First-principles data

the Σ9 (114)[1-10] symmetric tilt grain boundary in bcc Ta by r2SCAN (remark: not checked against measurements; may depend on the cell's size) → interfacial work of separation 4.51 J/m^2
Σ19 [$\bar{1}$11] symmetric tilt boundary on (532) planes in face-centered cubic Ag by RPBE (remark: not checked against measurements) → interfacial work of separation 0.89 J/m^2
Σ51 (1 1 10)[1-10] symmetric tilt grain boundary in bcc Mo by RPBE (remark: not checked against measurements) → interfacial work of separation 4.42 J/m^2
(310) twinning interface in monoclinic HfO$_2$ by r2SCAN (remark: not checked against measurements; a lower structure may exist) → interfacial work of separation 2.76 J/m^2
Σ99 (557)[1-10] symmetric tilt grain boundary in rock-salt TiN by r2SCAN (remark: not checked against measurements) → interfacial work of separation 3.78 J/m^2
Σ3 asymmetric tilt GB in fcc Ir, (55$\bar{7}$) plane of one grain facing ($\bar{1}$$\bar{1}$3) of the other, tilt axis [1$\bar{1}$0] by PBEsol (remark: not checked against measurements) → interfacial work of separation 4.77 J/m^2
Σ3 [1$\bar{1}$0] (55$\bar{7}$)/($\bar{1}$$\bar{1}$3) asymmetrical tilt grain boundary in diamond-structure germanium by r2SCAN (remark: not checked against measurements; a lower structure may exist; may not be converged; may depend on the cell's size) → interfacial work of separation 1.91 J/m^2
(10$\bar{1}$4) twin boundary in WC-type TaN by PBEsol (remark: not checked against measurements; a lower structure may exist) → interfacial work of separation 4.71 J/m^2
the C54 TiSi2(001) / 7.7 F atoms per nm² / bcc Mo(110) junction, listed from the bottom up, matched at 4:11 surface cells, strained by up to 2%, each crystal's close-packed rows turned from the last one's by 13°, with a the shortest axis and c the longest by PBEsol (remark: the same calculation in r2SCAN missed its lab check; an idealized interface; the parted faces rebuild; a lower structure may exist) → separation energy per unit area at the weakest plane 1.70 J/m^2
(31$\bar{4}$3) TB in h.c.p. Os by RPBE (remark: not checked against measurements) → interfacial work of separation 4.67 J/m^2
Σ5 (001) twist grain boundary in fluorite CoSi2 by PBEsol (remark: not checked against measurements; may include another fault beside the boundary; a lower structure may exist) → interfacial work of separation 3.98 J/m^2
Σ13 (320)[001] symmetric tilt grain boundary in β-Sn by PBEsol (remark: not checked against measurements; may depend on the cell's size) → interfacial work of separation 0.94 J/m^2
the Σ3 (11-1)/(-1-15)[1-10] asymmetric tilt grain boundary in rock-salt TaC by PBEsol (remark: not checked against measurements) → interfacial work of separation 4.86 J/m^2
Σ3 [1$\bar{1}$0] asymmetric tilt grain boundary with boundary planes (774) and (558) in bcc Nb by r2SCAN (remark: not checked against measurements; the work of separation may be too high; may not be converged; may depend on the cell's size) → interfacial work of separation 3.80 J/m^2
Σ57 (227)[1-10] symmetric tilt grain boundary in CsCl-type IrAl by r2SCAN (remark: not checked against measurements) → interfacial work of separation 3.79 J/m^2
Al-terminated θ-CuAl$_2$(110)/Al$_2$-terminated θ-CuAl$_2$(110) interface with 3.3 × 10¹⁴ Cl atoms/cm², listed from the bottom up, close-packed rows parallel by RPBE (remark: the same calculation in r2SCAN missed its lab check; an idealized interface; the parted faces rebuild; a lower structure may exist) → separation energy per unit area at the weakest plane 0.76 J/m^2
the (10-13) twin boundary in WC-type MoP by PBEsol (remark: not checked against measurements) → interfacial work of separation 3.91 J/m^2
the Σ5 (310)[001] symmetric tilt grain boundary in bcc W by r2SCAN (remark: not checked against measurements) → interfacial work of separation 5.77 J/m^2
Σ19 (331) twin boundary in B20 CoSi by r2SCAN (remark: not checked against measurements; r2SCAN probably overstates its magnetism; the boundary was relaxed in a higher electronic state) → interfacial work of separation 3.19 J/m^2
Σ13 (320)[001] STGB in CsCl-type RuAl by RPBE (remark: not checked against measurements; may depend on the cell's size) → interfacial work of separation 2.97 J/m^2
the Σ59 (7-13)[11-2] symmetric tilt grain boundary in fcc Al by RPBE (remark: not checked against measurements) → interfacial work of separation 1.38 J/m^2
Σ19 [1$\bar{1}$0] symmetric tilt boundary on (116) planes in face-centered cubic Rh by r2SCAN (remark: not checked against measurements) → interfacial work of separation 4.20 J/m^2
Σ5 (430)/(100)[001] asymmetric tilt grain boundary in fluorite NiSi2 by RPBE (remark: not checked against measurements) → interfacial work of separation 1.44 J/m^2
Σ19 (331)[1-10] symmetric tilt grain boundary in rock-salt ZrN by RPBE (remark: not checked against measurements) → interfacial work of separation 2.55 J/m^2